Computed values

4H-SiC (P63mc), C on Si's site next to N on C's site, 4H polytype, charge -1, Cs symmetry; PBEsol at r2SCAN's lattice; mean separation of the defect's carbon atom from 3 neighbouring carbon atoms: 1.579 Å; ⟨d(N–Si)⟩ over 3 Si neighbors of the defect N: 1.775 Å